DFT results

Compound; Symmetry; Theory; Result
Cu7Pt; Fm-3m; DFT (r2SCAN); "nearest neighbours (Cu–Cu) 2.57 Å; nearest neighbours (Pt–Cu) 2.57 Å"
CdRbCsI4; P21/m; r2SCAN+rVV10; "nearest neighbours (Cd–I) 2.77 Å; nearest neighbours (Rb–I) 3.69 Å; nearest neighbours (Cs–I) 3.79 Å"
NbLi3Se4; Pmn21; r2SCAN+rVV10; "nearest neighbours (Nb–Se) 2.40 Å; nearest neighbours (Li–Se) 2.55 Å"
LaInSe2; R-3m; r2SCAN+rVV10; "nearest neighbours (La–Se) 3.01 Å; nearest neighbours (In–Se) 3.30 Å"
Sm2H4S; R-3m; DFT (r2SCAN); "nearest neighbours (Sm–H) 2.22 Å; nearest neighbours (Sm–S) 2.91 Å"
Zr2Ni2AlSb; I-42d; DFT (r2SCAN); "nearest neighbours (Zr–Ni) 2.55 Å; nearest neighbours (Ni–Al) 2.59 Å; nearest neighbours (Ni–Sb) 2.62 Å"
SnSr2I6; C2/m; r2SCAN+rVV10; "nearest neighbours (Sn–I) 3.19 Å; nearest neighbours (Sr–I) 3.27 Å"
ordered Rb1.5Na0.5CuP; Pm; r2SCAN+rVV10; "nearest neighbours (Cu–P) 2.21 Å; nearest neighbours (Na–P) 3.11 Å; nearest neighbours (Rb–P) 3.30 Å; nearest neighbours (Rb–Na) 3.37 Å; nearest neighbours (Rb–Rb) 3.38 Å"
AgBi(SeO4)2; I-4; DFT (r2SCAN); "nearest neighbours (Se–O) 1.66 Å; nearest neighbours (Bi–O) 2.46 Å; nearest neighbours (Ag–O) 2.51 Å"
C26H36N2O10Zn; C2; r2SCAN+rVV10; "nearest neighbours (H–O) 0.98 Å; nearest neighbours (N–H) 1.01 Å; nearest neighbours (H–C) 1.08 Å; nearest neighbours (C–O) 1.22 Å; nearest neighbours (C–C) 1.39 Å; nearest neighbours (Zn–O) 1.91 Å"
Re2AgKO8; C2/m; DFT (r2SCAN); "nearest neighbours (Re–O) 1.73 Å; nearest neighbours (Ag–O) 2.40 Å; nearest neighbours (K–O) 2.68 Å"
UCsSe2; R-3m; r2SCAN+rVV10; "nearest neighbours (U–Se) 2.96 Å; nearest neighbours (Cs–Se) 3.58 Å"
Ga4Pt13Y6; Im-3m; DFT (r2SCAN); "nearest neighbours (Pt–Ga) 2.56 Å; nearest neighbours (Y–Pt) 2.86 Å"
Pd5Sc2Si3; Cmc21; DFT (r2SCAN); "nearest neighbours (Pd–Si) 2.34 Å; nearest neighbours (Sc–Si) 2.71 Å; nearest neighbours (Sc–Pd) 2.82 Å"
Bi2PdRuHf2; I-42d; DFT (r2SCAN); "nearest neighbours (Hf–Ru) 2.74 Å; nearest neighbours (Ru–Bi) 2.77 Å; nearest neighbours (Pd–Bi) 2.78 Å"
LaBa3O4; C2/m; DFT (r2SCAN); "nearest neighbours (La–O) 2.50 Å; nearest neighbours (Ba–O) 2.69 Å"
C24H22I6S6; P-1; r2SCAN+rVV10; "nearest neighbours (C–H) 1.08 Å; nearest neighbours (C–C) 1.38 Å; nearest neighbours (C–S) 1.69 Å; nearest neighbours (I–I) 2.91 Å"
PuAgLiBr6; P-31c; r2SCAN+U; "nearest neighbours (Li–Br) 2.76 Å; nearest neighbours (Pu–Br) 2.77 Å; nearest neighbours (Ag–Br) 2.88 Å"
Cs2Ag2PaSe4; C2/m; r2SCAN+rVV10; "nearest neighbours (Ag–Se) 2.66 Å; nearest neighbours (Pa–Se) 2.87 Å; nearest neighbours (Cs–Se) 3.58 Å"
AlAgLa6; I4/mmm; DFT (r2SCAN); "nearest neighbours (La–Ag) 3.30 Å; nearest neighbours (La–Al) 3.30 Å; nearest neighbours (La–La) 3.34 Å"
BaLi2As2; I4/mmm; DFT (r2SCAN); "nearest neighbours (As–As) 2.53 Å; nearest neighbours (Li–As) 2.67 Å; nearest neighbours (Ba–As) 3.45 Å"
NiCuAl2; Fm-3m; DFT (r2SCAN); "nearest neighbours (Cu–Al) 2.52 Å; nearest neighbours (Ni–Al) 2.52 Å"
Os4Ba11O24; I41/a; DFT (r2SCAN); "nearest neighbours (Os–O) 1.85 Å; nearest neighbours (Ba–O) 2.53 Å"
Co2PuLiP2; P-3m1; DFT (r2SCAN); "nearest neighbours (Co–P) 2.23 Å; nearest neighbours (Li–Co) 2.35 Å; nearest neighbours (Pu–P) 2.87 Å"